{"compound": "Si3CGe2", "space_group": "P3m1, No. 156", "system": "neutral Si-on-C antisite defect (Si_C), 24-atom host supercell, chemical potentials taken from the elemental phases", "method": "PBEsol", "ΔEf [eV]": -1.96}
{"compound": "GeC7", "space_group": "Amm2", "method": "GFN1-xTB (tight binding)", "mean atomic volume [Å³ per atom]": 7.2}
{"compound": "galena (PbS)", "space_group": "Fm-3m, No. 225", "system": "(0 0 1) face, 5.9 Å thin film", "method": "PBEsol", "valence band maximum below the vacuum level [eV]": 4.43, "measured": "PbS (Fm-3m): ionisation energy = 5 eV (photoemission threshold)"}
{"compound": "Ti2Ru2IrRhAl2", "space_group": "I4mm, No. 107", "method": "BLYP", "density of states N(E) averaged over approximately EF ± 0.4 eV [states/eV per atom]": 0.297}
{"compound": "(11-20) ZrNb3C4 surface", "space_group": "R-3m, No. 166", "system": "8.0 Å thin film", "method": "PBE", "average nearest-neighbour interatomic distance [Å]": 2.159, "slab thickness d between the centres of the outermost atoms [Å]": 6.374, "shortest nearest-neighbor distance [Å]": 2.080}
{"compound": "Si4CGe3", "space_group": "Amm2, No. 38", "system": "neutral Ge-on-Si antisite defect (Ge_Si) (next to 4 Ge), 32-atom host supercell, chemical potentials taken from the elemental phases", "method": "MACE-MPA-0 (machine-learned potential)", "ΔEf [eV]": -0.04}
{"compound": "RuS2", "space_group": "Pnnm, No. 58", "method": "HSE06", "calculated bandgap [eV]": 1.66, "measured": "RuS2 (Pa-3): band gap = 1.3 eV"}
{"compound": "Sb2SeTe2", "system": "sheet", "method": "PBEsol", "remark": "doubtful", "E_vac − E_CBM [eV]": 4.20}